| Formula | Space group | Case | Theory | Remark | Result |
|---|---|---|---|---|---|
| Ti3HfCN3 | I4mm | - | r2SCAN meta-GGA | - | phonon-limited in-plane resistivity ρ_ab at 300 K 16.66 uOhm cm; phonon-induced electrical resistivity in the c direction at 300 K 37.91 uOhm cm; electron-phonon coupling parameter 0.600; electron mean free path at 300 K 4.816 nm |
| Zn2Sn | Fm-3m | - | DFT (PBEsol) | - | min. optical phonon freq. at Γ (imag. as negative) 110.5 cm^-1 |
| Y2Ir2In | Immm | - | DFT-LDA | - | heat of formation -0.76 eV atom⁻¹ |
| PSeCl | R3m | - | rev-vdW-DF2 | - | density ρ 3.615 g/cm3; average distance from each atom to its closest neighbor 2.550 Å; unit cell dimension a 3.582 Å; c-axis length 18.03 Å; average distance from the P site to its 6 nearest neighbors 2.572 Å |
| Bi4Sb2S3 | P-3m1 | - | r2SCAN+rVV10 | - | hole eff. mass (directional harmonic avg.) 0.210 mₑ |
| chalcopyrite ZnSnSb2 | - | - | r2SCAN meta-GGA | - | average volume per atom 31.5 Å^3/atom |
| Mg3GaO | Pm-3m | - | DFT (PBEsol) | - | isotropically averaged Drude plasma energy 5.988 eV; ρ × λ (directional average) 12.12 10⁻¹⁶ Ω m²; VRH Poisson's ratio 0.259; longitudinal sound velocity v_l (polycrystalline) 6.089 km/s; transverse elastic wave velocity in the polycrystal 3.475 km/s; θ_D from elastic constants 463.3 K |
| ZrSeTe | C2/m | +1.6% uniaxial strain along [100], other dimensions held | rVV10 | - | min. optical phonon freq. at Γ (imag. as negative) 61.18 cm^-1 |
| Al2B3N4As | Imm2 | at the lattice parameters of Al2B3N4P | DFT-LDA | - | D(E) averaged from about 0.2 eV below to about 0.2 eV above E_F 0.046 states/eV per atom |
| Rb2Sc2F4BrCl3 | I4mm | - | r2SCAN meta-GGA | - | heat of formation -3.18 eV atom⁻¹ |
| Cs3RbCu2P2 | Pm | -3.6% biaxial strain in the (100) plane | HSE06 hybrid DFT | - | calculated minimum direct band gap 1.677 eV |
| In2B3P2Sb3 | Imm2 | - | DFT (PBEsol) | doubtful | D(E) averaged from about 0.2 eV below to about 0.2 eV above E_F 0.209 states/eV per atom |
| Pb5Se3Te2 | Immm | at 4 GPa | HSE06 hybrid DFT | - | calculated electronic band gap 0.48 eV |
| Sc4PAsBiSb | P2/m | - | DFT (PBEsol) | - | B_0 82 GPa |
| NbAuAl | P6_3/mmc | - | WC | - | D(E) averaged from about 0.2 eV below to about 0.2 eV above E_F 0.669 states/eV per atom |
| Rb4TeHI | I4mm | - | rMGGAC | - | electron effective mass 0.62 mₑ |